Computed values

compound, symmetry, system, theory, "d(H–Te) at the defect (64-atom host supercell, 1 k-point) [Å]"
zinc blende cadmium telluride, "F-43m, #216", "interstitial H atom (H_i), trigonal C_3v center, charge q = +1", PBEsol at r2SCAN's lattice, 1.695